Crystal; System; Method; Remark; Result
surface reaction SiBrN(CH3)2(a) → SiN(CH3)2(a) + Br(a) on the Si termination of hexagonal MoSi2(10-11); -; harmonic transition-state theory on RPBE//rev-vdW-DF2; -; "log10 of the forward rate constant in s⁻¹ (200 °C) 9.3; log10 of the forward rate constant in s⁻¹ (300 °C) 10.0; log10 of the forward rate constant in s⁻¹ (400 °C) 10.4"
step in which adsorbed Ru(CH2CHCH2) and adsorbed O react to give adsorbed Ru(CH2CCH2) and adsorbed OH on Ru(0001); -; rev-vdW-DF2; this method missed its lab check; activation barrier from the separately adsorbed reactants 1.82 eV
amorphous InGaZnO4; "Ga atom (bonded to 4 O; 2.58 Å from the defect) at interstitial H (charge +1; as a hydroxyl; nearest metals In at 2.3 Å, Ga at 2.4 Å, In at 2.5 Å, Ga at 2.6 Å and Ga at 2.9 Å)"; r²SCAN; "such values missed their lab check; a learned potential made the glass"; "quadrupole coupling C_Q of ⁷¹Ga -21.9 MHz; field-gradient asymmetry η 0.41"
1,3-CHD(ads) on Cu(111); chd: 1,3-cyclohexadiene; detailed balance with unit sticking on r2SCAN+rVV10//rev-vdW-DF2; the same calculation in rev-vdW-DF2 missed its lab check on binding energies; "log10 of the desorption rate constant in s⁻¹ (200 °C) 6.2; log10 of the desorption rate constant in s⁻¹ (300 °C) 7.9; log10 of the desorption rate constant in s⁻¹ (400 °C) 9.1"